* ordered HfSi₀.₅Ge₁.₅N₄ (Cm): DFT (PBEsol) density 7.815 g/cm³, mean distance to the nearest neighbour 1.935 Å, lattice constant a 10.28 Å, lattice constant b 5.948 Å, lattice constant c 6.023 Å, β of the conventional cell 124.4 °
* PtPd2NiSi3Ge (Pm): DFT (PBEsol) density 9.057 g/cm³, mean distance to the nearest neighbour 2.384 Å, lattice constant a 5.500 Å, lattice constant b 3.495 Å, lattice constant c 5.948 Å, β of the conventional cell 90.21 °
* indium tantalate (Cmc2₁): r2SCAN meta-GGA density 7.677 g/cm³, mean distance to the nearest neighbour 1.961 Å, lattice constant a 3.643 Å, lattice constant b 16.30 Å, lattice constant c 5.241 Å, mean distance from In to its 7 nearest neighbours 2.332 Å
* BaHg (R3̄m): DFT (PBEsol) (remark: doubtful) density 8.213 g/cm³
* Ga2Al5PAs6 (Cm): DFT (PBE) density 3.859 g/cm³, mean distance to the nearest neighbour 2.456 Å, lattice constant a 13.38 Å, lattice constant b 4.036 Å, lattice constant c 12.09 Å, β of the conventional cell 95.73 °
* cubic barium titanate: DFT (PBEsol) density 6.179 g/cm³, mean distance to the nearest neighbour 2.151 Å, lattice constant a 3.972 Å, mean distance from Ba to its 12 nearest neighbours 2.809 Å; vs lab value: density = 6.02 g/cm³ (cubic), a = 3.996 Å (cubic perovskite)
* Ba₂Sr₃CdO₆ (Pmm2): DFT (PBEsol) density 5.919 g/cm³, mean distance to the nearest neighbour 2.507 Å, lattice constant a 3.647 Å, lattice constant b 5.231 Å, lattice constant c 10.97 Å, mean distance from Sr to its 6 nearest neighbours 2.578 Å
* ordered BiSbSe₁.₅TeS₀.₅ (Cm): PBE+D3(BJ) density 6.910 g/cm³, mean distance to the nearest neighbour 2.854 Å, lattice constant a 19.38 Å, lattice constant b 4.134 Å, lattice constant c 7.166 Å, β of the conventional cell 97.15 °
* Pd₄ZrSi (P6̄): r2SCAN meta-GGA density 9.664 g/cm³, mean distance to the nearest neighbour 2.594 Å, lattice constant a 7.272 Å, lattice constant c 6.135 Å, mean distance from Zr to its 9 nearest neighbours 2.771 Å
* Mg4Si3GeN8 (P1): DFT (PBE) density 3.394 g/cm³, mean distance to the nearest neighbour 1.849 Å, lattice constant a 5.084 Å, lattice constant b 5.379 Å, lattice constant c 6.550 Å, mean distance from Ge to its 4 nearest neighbours 1.881 Å
* ordered In₀.₆₂₅Al₀.₂₅Ga₀.₁₂₅P₀.₃₇₅Sb₀.₆₂₅ (Pm): r2SCAN meta-GGA density 4.977 g/cm³, mean distance to the nearest neighbour 2.575 Å, lattice constant a 7.536 Å, lattice constant b 4.354 Å, lattice constant c 14.44 Å, β of the conventional cell 99.84 °
* Ba2TiSnO6 (Fm-3m): DFT (PBE) density 6.477 g/cm³, mean distance to the nearest neighbour 2.187 Å, lattice constant a 8.198 Å, mean distance from Ba to its 4 nearest neighbours 2.899 Å
* MgCd5O6 (Cm): DFT (PBE) density 5.905 g/cm³, mean distance to the nearest neighbour 2.141 Å, lattice constant a 13.04 Å, lattice constant b 3.578 Å, lattice constant c 8.473 Å, β of the conventional cell 103.9 °
* Al₅InP₄As₂ (Cm): DFT (PBE) density 3.205 g/cm³, mean distance to the nearest neighbour 2.423 Å, lattice constant a 20.78 Å, lattice constant b 3.995 Å, lattice constant c 6.925 Å, β of the conventional cell 109.4 °
* In₃Ga₃AsPSb₄ (Cm): DFT (PBE) density 5.245 g/cm³, mean distance to the nearest neighbour 2.612 Å, lattice constant a 14.54 Å, lattice constant b 4.404 Å, lattice constant c 12.51 Å, β of the conventional cell 115.0 °
* Na8HfO6 (R-3): DFT (PBEsol) density 3.975 g/cm³, mean distance to the nearest neighbour 2.224 Å, lattice constant a 6.262 Å, lattice constant c 16.92 Å, mean distance from Na to its 4 nearest neighbours 2.361 Å
* MgCdSe2O8 (C2/m): DFT (PBE) density 4.204 g/cm³, mean distance to the nearest neighbour 1.748 Å, lattice constant a 8.507 Å, lattice constant b 5.581 Å, lattice constant c 7.032 Å, β of the conventional cell 90.26 °
* SnSiGeO₆ (P2): DFT-LDA density 3.438 g/cm³, mean distance to the nearest neighbour 1.682 Å, lattice constant a 5.326 Å, lattice constant b 5.964 Å, lattice constant c 5.451 Å, β of the conventional cell 118.4 °
* ordered Cs₁.₅K₀.₅AgBi (Pm): DFT (PBE) density 5.059 g/cm³, mean distance to the nearest neighbour 3.360 Å, lattice constant a 7.023 Å, lattice constant b 6.944 Å, lattice constant c 7.544 Å, β of the conventional cell 107.0 °
* GaInO₃ (Cm): DFT (PBE) density 6.162 g/cm³, mean distance to the nearest neighbour 1.977 Å, lattice constant a 12.53 Å, lattice constant b 3.226 Å, lattice constant c 6.445 Å, β of the conventional cell 105.8 °
* beta-Ge3N4 (P63/m): DFT (PBEsol) density 5.247 g/cm³, mean distance to the nearest neighbour 1.837 Å, lattice constant a 8.057 Å, lattice constant c 3.084 Å, mean distance from Ge to its 4 nearest neighbours 1.841 Å; vs lab value: a = 8.038, c = 3.074 Å (β); Ge3N4 (phase not stated): density = 5.25 g/cm³ (300 K)
* YScAl2O6 (Imm2): r2SCAN meta-GGA density 4.805 g/cm³, mean distance to the nearest neighbour 1.934 Å, lattice constant a 5.173 Å, lattice constant b 7.380 Å, lattice constant c 5.138 Å, mean distance from Y to its 5 nearest neighbours 2.291 Å
* ordered Sr₀.₂₅Ca₀.₇₅Mg₂ (P3m1): DFT (PBEsol) density 1.966 g/cm³, mean distance to the nearest neighbour 3.257 Å, lattice constant a 6.250 Å, lattice constant c 10.04 Å, mean distance from Sr to its 16 nearest neighbours 3.699 Å, mean distance from Ca to its 16 nearest neighbours 3.678 Å
* Se₅S₄ (P1): PBE+D3(BJ) density 4.092 g/cm³, mean distance to the nearest neighbour 2.264 Å, lattice constant a 6.312 Å, lattice constant b 6.358 Å, lattice constant c 6.367 Å, mean distance from Se to its 2 nearest neighbours 2.300 Å
* Al₁₂Ag₃Au (Im3̄m): DFT (PBE) density 5.202 g/cm³, mean distance to the nearest neighbour 2.877 Å, lattice constant a 8.139 Å, mean distance from Ag to its 12 nearest neighbours 2.877 Å, mean distance from Au to its 12 nearest neighbours 2.877 Å
* CaMgCo₄O₈ (Amm2): DFT-LDA density 5.904 g/cm³, mean distance to the nearest neighbour 1.899 Å, lattice constant a 9.293 Å, lattice constant b 2.833 Å, lattice constant c 9.148 Å, mean distance from Ca to its 8 nearest neighbours 2.340 Å
* Sr₃MgIrO₆ (R3̄c): DFT-LDA density 6.761 g/cm³, mean distance to the nearest neighbour 2.124 Å, lattice constant a 9.453 Å, lattice constant c 10.96 Å, mean distance from Mg to its 6 nearest neighbours 2.136 Å; vs lab value: a = 9.666, c = 11.103 Å (K4CdCl6 type, powder, X-ray Rietveld refinement)
* Ta₂Nb₂V₂C₅N (Pm): DFT (PBEsol) density 9.215 g/cm³, mean distance to the nearest neighbour 2.077 Å, lattice constant a 5.032 Å, lattice constant b 5.828 Å, lattice constant c 5.040 Å, β of the conventional cell 118.1 °
* Ti₄Fe₃Co (Im3̄m): DFT (PBEsol) density 6.983 g/cm³, mean distance to the nearest neighbour 2.527 Å, lattice constant a 5.836 Å, mean distance from Fe to its 8 nearest neighbours 2.527 Å, mean distance from Co to its 8 nearest neighbours 2.527 Å
* Ga3BP4 (P-43m): DFT (PBEsol) density 4.027 g/cm³, mean distance to the nearest neighbour 2.155 Å, lattice constant a 5.215 Å, mean distance from Ga to its 4 nearest neighbours 2.337 Å, mean distance from B to its 4 nearest neighbours 2.046 Å
* Ti₃InO₆ (R3): DFT (PBEsol) density 5.380 g/cm³, mean distance to the nearest neighbour 1.999 Å, lattice constant a 5.195 Å, lattice constant c 14.04 Å, mean distance from In to its 6 nearest neighbours 2.219 Å, mean distance from Ti to its 6 nearest neighbours 2.044 Å
* VNbO₅ (P2/m): DFT (PBEsol) density 3.410 g/cm³, mean distance to the nearest neighbour 1.771 Å, lattice constant b 3.404 Å, β of the conventional cell 91.67 °, mean distance from V to its 5 nearest neighbours 1.808 Å